formula  case  method  remark  result
amorphous HfO2 with 6.7 OH per nm², then modified (OH replaced by Br: 6.7 per nm²)  recoil ejection of HfBr3 from the surface, kick along the outward normal to the group HfBr3 as a whole with ligands that it shared with its neighbours, which has 2 Hf-O and 1 Br-Hf bonds to the surface and whose Hf lies 2.07 Å below the highest atom, 1.19 nm² cell at 0 K  r2SCAN  not checked against measurements; a learned potential made the glass  rigid separation energy of neutral HfBr3 from the surface (no atoms relaxed) 8.41 eV
Si(110) with an on-top H monolayer (one per top Si) plus an additional 0.8 HF per nm²  recoil ejection of SiHF from the surface, SiHF group with 2 Si–Si bonds to the solid and its Si at 1.45 Å below the outermost atom, launched as a whole along the outward normal, 1.25 nm² surface cell, T = 0 K  r2SCAN  this method missed its lab check on differences between elements' cohesive energies  rigid separation energy of neutral SiHF from the surface (no atoms relaxed) 4.73 eV